According to DFT (PBEsol), S_{As} in CuPt-ordered Ga₂PAs [R3m] (1 of 7 replaced) (remark: doubtful) has an energy of substitution of 0.28 eV.
At the r2SCAN meta-GGA level, Cl_{Se} in antifluorite lithium selenide (1 of 16 replaced) shows an energy of substitution of 1.59 eV.
At the DFT (PBE) level, Mn_{Fe} in orthorhombic iron tetraboride (1 of 8 replaced) shows an energy of substitution of -0.58 eV.
According to DFT (PBEsol), P_{Ge} in Ca₄SiGe [P4/mmm] (1 of 4 replaced) has an energy of substitution of -1.05 eV.
According to PET-OMat-S (machine-learned potential), Bi_{Ge} (site 5 of 5) in Ni₈Ge₅Si₃ [Pm] (1 of 10 replaced) has an energy of substitution of 1.59 eV.
According to MACE-MPA-0 (machine-learned potential), Cd substituting for In (next to 3 As and 1 P) in InGaPAs [P3m1] (1 in 8) has an energy of substitution of 0.34 eV.
According to MACE-MPA-0 (machine-learned potential), As_{C} in hexagonal diamond (carbon) (1 of 48 replaced) has an energy of substitution of 6.63 eV.
According to optB88-vdW, Li_{Mg} in InGaMgO₄ [R3m] (1 of 4 replaced) (remark: doubtful: it includes the strain energy of another functional's geometry) has an energy of substitution of 3.87 eV.
At the DFT (PBE) level, I_{S} in 1T-hafnium disulfide [P-3m1] (biaxial ε∥ = +1.6% on (0001), doping level 1/18) (remark: doubtful: it includes the strain energy of another functional's geometry) shows an energy of substitution of 0.95 eV.
At the DFT (PBEsol) level, Al_{Ge} in Ge₂SiN₄ [I-42d] (1 of 8 replaced) shows an energy of substitution of -1.25 eV.
At the DFT (PBE) level, Cu_{Zn} in CdZnSe₂ [R3m] (1 of 7 replaced) shows an energy of substitution of 1.65 eV.
According to r2SCAN+D3(BJ), Sn substituting for Nb in HfTaNbC3 [I4mm] (1 in 5) has an energy of substitution of 5.30 eV.